DFT results

formula	symmetry	method	bulk modulus [GPa]
Zr2TiCl6	P63/m, no. 176	r2SCAN+U+rVV10	35
Pt3InGa2	P6/mmm, no. 191	PBEsol	157
TiNb2C3	P-3m1, no. 164	r2SCAN	294
Ti2Fe4GaAs	P4/mmm, no. 123	r2SCAN	226